Simulation summary

Calculations on ordered Hf0.25Zr0.75Al2 [R3m, no. 160] with DFT (r2SCAN) yield an ε1 at 633 nm of 3.2 and an imaginary part of the dielectric function at 633 nm of 30.

Calculations on La2Ni4SnAs3 (lanthanum nickel tin arsenide) [P-4m2, no. 115] with DFT (r2SCAN) yield an ε1 at 633 nm of 2.7 and an imaginary part of the dielectric function at 633 nm of 14.